Calculated properties

| Compound | Symmetry | Theory | Bulk modulus B0 [GPa] |
|---|---|---|---|
| Hf3Al2N | P4132 | r2SCAN | 159 |
| TiPd4Zn3 | I4/mmm | r2SCAN | 164 |